Simulation summary

formula; system; functional; remark; result
Ge(100)-2×1 with the dangling bond of every dimer atom saturated by one H; "etch step (*Ge)Ge(OH)3 + H2O(g) → *GeH + Ge(OH)4(g) (H2O breaking the last Ge-Ge back bond; once the site has reacted with 2 H2O), 1.28 nm² surface cell"; RPBE//r2SCAN+rVV10; "not checked against measurements; may include the relief of strain in an etched pit"; "energy of the separated products relative to the separated reactants -0.37 eV; relative energy of the adsorbed product state (separated reactants = 0) -0.09 eV; energy required to desorb the volatile reaction product -0.29 eV"
gas-phase dissociative electron attachment e⁻ + WO2(OtBu)2 → WO(OtBu)2⁻ + O; -; PBE0-D3(BJ)//ωB97X-D3(BJ); not checked against measurements; 0 K thermochemical threshold energy 6.49 eV
Ni(CH2CHCH2)Cp adsorbed on Al-terminated Ni2Al3(10-11); -; optB88-vdW//rev-vdW-DF2; the same calculation in rev-vdW-DF2 missed its lab check on binding energies; "adsorption free energy in the harmonic approximation at 200 °C and 10 Pa 0.03 eV; adsorption free energy in the harmonic approximation at 300 °C and 10 Pa 0.31 eV; adsorption free energy in the harmonic approximation at 400 °C and 10 Pa 0.58 eV"
interstitial Ir in amorphous La₂O₃; q = +2, average of the lowest-energy sites of the cells; DFT (r2SCAN); "this method missed its lab check; a learned potential made the glass"; d_NN of Ir 1.96 Å